DFT results

When AcZnAsO(100) (P4/nmm) (thickness t = 8.3 Å) is calculated with PBEsol, the E_vac − E_CBM is 2.71 eV. We ran r2SCAN on Ta3NbC2N2 (P-6m2) and found that its N(E) within ~0.4 eV of EF is 0.492 states/eV per atom. We ran HSE06 on As substituting for Si (site 7 of 7) in GeSi13 (Cm) (1 in 65) and found that its calculated maximum bandgap in the neighbourhood of the Fermi energy is 1.012 eV and its calculated electronic gap between occupied and empty levels is 0.000 eV. We ran HSE06 on substitutional Al on the Si site (site 2 of 2) in Ti5Si4 (P41212) (1-in-16 replacement) and found that its N(E) within ~0.4 eV of EF is 0.459 states/eV per atom. We ran GFN1-xTB (tight binding) on substitutional Sb on the Ge site (site 4 of 4) in Si5CGe4 (P1) (1-in-12 replacement) and found that its N(E) within ~0.4 eV of EF is 0.195 states/eV per atom. We ran HSE12 on WMo14Al (P4/mmm) and found that its N(E) within ~0.4 eV of EF is 0.402 states/eV per atom. When substitutional Hg on the Au site (next to 1 Au, 1 In and 6 Sn) in Au2InSn3 (P-6m2) (1-in-12 replacement) is calculated with HSE06, the N(E) within ~0.4 eV of EF is 0.392 states/eV per atom. We ran r2SCAN on a neutral Cu vacancy in Pd5Au2Cu (I4/mmm) (32-atom cell) and found that its average displacement of first-nearest-neighbor atoms away from the defect site is -0.005 Å and its maximum host-atom displacement Δr_max is 0.020 Å. When CaYIr4 (F-43m) is calculated with r2SCAN+SOC, the N(E) within ~0.4 eV of EF is 0.776 states/eV per atom. When a neutral Cr-site vacancy (site 2 of 4) in Zr3Cr8Al (P3m1) (36 atoms per supercell, pure elements as reference) is calculated with LDA (remark: doubtful: it includes the strain energy of another functional's geometry), the formation energy is 2.30 eV. We ran PBEsol on substitutional Co on the Fe site in FeSbSe (P21/c) (1-in-12 replacement) and found that its net spin magnetisation per cell is 0.995 Bohr magnetons and its max. atomic spin moment ms is 0.468 Bohr magnetons. When WIrRh(010) (P21/m) (thickness t = 4.3 Å) is calculated with HISS, the work function Φ is 5.16 eV.